Calculated properties

With PBEsol, we obtain for a neutral Bi-on-Pt antisite (Bi_Pt) (site 4 of 4) in Pt₉Sn₂Bi (space group P4/mmm) (pure-element reservoirs, 24-atom supercell) a formation energy of 1.88 eV.
Calculations on a neutral Al-on-P antisite (site 3 of 4) in In5AlP6 (space group Pmm2) (24-atom cell, from the pure elements) with SevenNet-l3i5 (machine-learned potential) yield a formation energy of 1.76 eV.
With r2SCAN+SOC, we obtain for a neutral Ag vacancy (V_Ag) in Sc₂PdAg (space group Fm3̄m) (pure-element reservoirs, 32-atom supercell) a formation energy of 0.99 eV.
Calculations on a neutral Ge-on-Ni antisite (Ge_Ni) in BaNiRuGe₂ (space group I4̄m2) (pure-element reservoirs, 25-atom supercell) with SevenNet-0 (machine-learned potential) (remark: doubtful: it relaxed to a cell whose proportions differ from the given one's by over 8%) yield a formation energy of 0.93 eV.
With rev-vdW-DF2, we obtain for a neutral Hf-on-Zr antisite (Hf_Zr) (site 1 of 2) in Hf₂Zr₂Se₅Te₃ (space group P3m1) (pure-element reservoirs, 36-atom supercell) a formation energy of 0.15 eV.
With OFR2, we obtain for a neutral Si vacancy (V_Si) in SrZn₂AlSi (space group I4mm) (pure-element reservoirs, 25-atom supercell) (remark: doubtful: it includes the strain energy of another functional's geometry) a formation energy of 1.83 eV.
Calculations on a neutral W vacancy (V_W) in HfWCr₄ (space group F4̄3m) (pure-element reservoirs, 24-atom supercell) with MS0 yield a formation energy of 4.31 eV.
Calculations on a neutral Sb-on-Ga antisite (next to 4 P) in In2Ga3P3Sb2 (space group Cm) (30-atom cell, from the pure elements) with r2SCAN yield a formation energy of 1.71 eV.
Calculations on a neutral B interstitial in HfV2P (space group Cmcm) (24-atom cell, from the pure elements) with LDA (remark: doubtful: it includes the strain energy of another functional's geometry) yield a formation energy of -0.53 eV.
With optB88-vdW, we obtain for a neutral S vacancy (site 4 of 5) in SnPt4S10 (space group C2/m) (30-atom cell, from the pure elements) (remark: doubtful: it includes the strain energy of another functional's geometry) a formation energy of 2.00 eV.
Calculations on a neutral Zn vacancy (V_Zn) (site 2 of 6) in MgZn₆Se₅Te₂ (space group R3m) (pure-element reservoirs, 42-atom supercell) with SevenNet-l3i5+D3(BJ) (machine-learned potential) yield a formation energy of 1.35 eV.
Calculations on a neutral Zn-on-S antisite (Zn_S) (next to 3 Al and 1 Zn) in ZnAl₅S₈ (space group I4̄m2) (pure-element reservoirs, 28-atom supercell) with BEEF-vdW (remark: doubtful: it includes the strain energy of another functional's geometry) yield a formation energy of 4.18 eV.